Computed values

Task: estimate the scalar-relativistic r2SCAN result for a free pair of neutral fluorine and argon atoms (Φ = V/VC, with VC the bare-nucleus Coulomb repulsion, lowest electronic state found) (remark: not checked against measurements).
Answer: screening function χ at an internuclear separation of 0.8 Å 0.0282, screening function χ at an internuclear separation of 0.9 Å 0.0188, screening function χ at an internuclear separation of 1 Å 0.0129, screening function χ at an internuclear separation of 1.1 Å 0.00909, screening function χ at an internuclear separation of 1.2 Å 0.00661 and screening function χ at an internuclear separation of 1.3 Å 0.00486

Task: estimate the scalar-relativistic r2SCAN result for a free pair of neutral nitrogen and lead atoms (Φ = V/VC, with VC the bare-nucleus Coulomb repulsion, lowest electronic state found) (remark: not checked against measurements).
Answer: screening function χ at an internuclear separation of 0.2 Å 0.219, screening function χ at an internuclear separation of 0.25 Å 0.170, screening function χ at an internuclear separation of 0.3 Å 0.133, screening function χ at an internuclear separation of 0.35 Å 0.105, screening function χ at an internuclear separation of 0.4 Å 0.0842 and screening function χ at an internuclear separation of 0.45 Å 0.0685